{"compound": "[W(OH)5(H2O)]⁻ dissolved in water", "system": "distorted octahedral, triplet", "method": "B3LYP-D4/C-PCM with no outer waters", "shortest W–OH bond length [Å]": 1.958, "longest W–OH bond [Å]": 2.094, "W–Ow bond distance [Å]": 2.318}